Calculations on the reaction Ru(MeCp)2(g) + CH3CH(CH3)OH(g) → Ru(s) + CH3C(CH3)O(g) + 4 CH3CCH(g) with r²SCAN+rVV10//rev-vdW-DF2 (remark: this method missed its lab check, putting depositions too far uphill) yield a ZPE-uncorrected reaction energy (electronic energies only) of 7.65 eV, a reaction free energy at 200 °C with each gas at 1 bar of 4.38 eV, a reaction free energy at 300 °C with each gas at 1 bar of 3.78 eV and a reaction free energy at 400 °C with each gas at 1 bar of 3.18 eV.

With HSE06 on r²SCAN geometries, we obtain for an O atom (bonded to 1 In, 1 Ga and 2 Zn; to 2 In, 1 Ga and 2 Zn without the defect; 3.16 Å from the defect) at an O vacancy (charge 0; the missing O was bonded to 2 In, 1 Ga and 1 Zn; nearest metals In at 2.0 Å, In at 2.1 Å, Ga at 2.4 Å, Zn at 2.4 Å and In at 3.2 Å) in amorphous form of InGaZnO$_{4}$ (remark: such values missed their lab check; a learned potential made the glass) a ¹⁷O C_Q of -2.50 MHz.

Calculations on an interstitial Al atom in Si (charge +2, spin 1/2, about Td symmetry, nucleus: Si with 4 Si at 2.36 to 2.43 Å and 1 Al at 2.77 Å, 2.77 Å from the atom with the most spin, mean of 6 alike) with DFT-HSE06 (remark: the isotropic part lacks core polarization) yield an isotropic hyperfine constant a(²⁹Si) of -24.1 MHz and an anisotropic part b of the silicon-29 hyperfine interaction (where A∥ = a + 2b) of -1.04 MHz.

Calculations on the reaction O-Zr(C5H5)(NMe2)2* + H → O-Zr(C5H5)(NMe2)(NMeCH2)* + H2 (hydrogen abstraction by a radical; following O-H* + ZrCp(NMe2)3 → O-Zr(C5H5)(NMe2)2* + HNMe2; the grafted Zr is bonded to one O of the surface) on α-cristobalite SiO$_{2}$(101) with a single-silanol density of 4.9 nm⁻² (calculated in a cell of 1.63 square nanometers) with r²SCAN+rVV10 yield a vacuum-aligned highest occupied eigenvalue of the initial slab of -5.35 eV, a slab ε$_{LUMO}$ referenced to the vacuum level (before reaction) of -1.30 eV, an out-of-plane dipole moment change per cell from the starting surface to the transition state (outward positive) of -0.23 e Å and a Hirshfeld partial charge of the reacting C at the TS of -0.05 e.

Calculations on the gas-phase dissociative electron attachment e⁻ + GeHMe2 → GeHMe + CH3⁻ with ωB97M-V//ωB97X-D3(BJ) (remark: not checked against measurements) yield a thermochemical threshold at 0 K of 2.02 eV.

Calculations on antipolar o-HfO$_{2}$ (Pbca) (in-plane lattice fixed to the polar phase's (001) plane at +3% biaxial strain, most stable orientation of this phase) with DFT-r2SCAN (remark: not checked against measurements) yield a shortest edge length of the pseudo-cubic unit cell of 4.891 angstrom, a median of the three pseudocubic lattice parameters of 5.181 angstrom and a longest edge of the pseudocubic cell of 5.404 angstrom.

Calculations on the reaction O(surface) + Cl2(g) → 2 Cl(surface) + 1/2 O2(g) on initially bare amorphous Al$_{2}$O$_{3}$ slab with 2.7 O/nm² removed and 2 Cl added in place of each (simulation cell with a 1.11 nm² cross-section parallel to the surface) with r²SCAN+rVV10 (remark: not checked against measurements; a rebuilt layer, which a real surface needn't reach; one patch of a glass that a learned potential made) yield an integral reaction energy at this coverage, averaged from zero coverage of -0.99 eV.

Calculations on breakdown of SiH$_{3}$OH already adsorbed on molybdenum (111) into SiH$_{3}$* and OH* with harmonic transition-state theory on RPBE//rev-vdW-DF2 (remark: it probably has a faster way to split; only an estimate, as no saddle converged) yield a log10 of the forward rate constant in s⁻¹ at 200 °C of 12.0, a log10 of the forward rate constant in s⁻¹ at 300 °C of 12.2, a log10 of the forward rate constant in s⁻¹ at 400 °C of 12.4, a log10 of the site-normalized backward rate constant in s⁻¹ at unit coverages, 300 °C of 1.2 and a log10 of the reactive sticking probability at 300 °C of 0.0.

Calculations on tricarbonyl(trimethylenemethane)ruthenium adsorbed on a full inhibitor layer of acetic acid (bound by AcOH → C2H3O2* + ½ H2; 7.4 per nm²) on bare W(110) surface (cell footprint 1.48 nm²) with r²SCAN+rVV10 yield a d$_{min}$(C_molecule–H_inhibitor) of 2.84 angstrom, a precursor Ru height relative to the top of the undisturbed layer (highest heavy atom) of 4.0 angstrom and a net Bader charge on the adsorbed molecule of -0.01 e.